Calculated properties

r²SCAN predicts that Pd incorporated on the Si sublattice in ZrSiO4 (space group I4_1/amd) has a nearest-neighbour Pd–O distance, charge state -4 of 1.99 angstrom and an off-center displacement of Pd (charge state -4) of 0.87 angstrom.
r²SCAN predicts that Pd incorporated on the Nb sublattice in ferroelectric LiNbO3 (space group R3c) has a nearest-neighbour Pd–O distance, charge state -1 of 1.98 angstrom, an off-center displacement of Pd (charge state -1) of 0.16 angstrom, a nearest-neighbour Pd–O distance, charge state -2 of 2.01 angstrom, an off-center displacement of Pd (charge state -2) of 0.15 angstrom, a nearest-neighbour Pd–O distance, charge state -3 of 2.13 angstrom and an off-center displacement of Pd (charge state -3) of 0.13 angstrom.